Computed values

At the r2SCAN level, YFe2B2 in I4/mmm shows a ρλ along the worst axis of 22.3 ×10⁻¹⁶ Ω m² and a degree of spin polarization of the current of 69 %.
At the r2SCAN shifted to the HSE06 gap level, K3O6Tb2Y in C2/m (remark: 4f levels left out) shows a direct absorption onset at α = 1 μm⁻¹ of 5.72 eV, a calculated onset energy in excess of the band gap Eg of 0.20 eV, a direct absorption onset at α = 10 μm⁻¹ of 5.86 eV, a linear absorption coefficient (direct transitions, 589 nm) of 0.00 per μm and an ideal PCE at 0.5 μm absorber thickness (direct transitions only) of 0.0 %.